Computed values

Task: estimate the rev-vdW-DF2 result for subsurface S interstitial in Pd(100) (1.6 S atoms/nm², most stable site up to 2.15 Å deep) (remark: a host atom moved far off its site).
Answer: vibrational wavenumber of S in the frozen host (lowest of its three modes) 268 1/cm, S vibrational frequency (second highest of three modes, frozen lattice) 270 1/cm and highest of the three S normal-mode frequencies in a rigid host 405 1/cm